GGA-PBE gives BaHg2CTe [P3m1] an energy of formation of 0.2 eV per atom.